{"formula": "Ti2Nb2Si3", "sg": "R-3m", "xc": "MACE-MPA-0 (machine-learned potential)", "formation energy from the elements [eV atom⁻¹]": -0.29}
{"formula": "Sc9In3N2", "sg": "P-3m1", "xc": "PET-MAD-S 1.6 (machine-learned potential)", "bulk elastic modulus [GPa]": 82}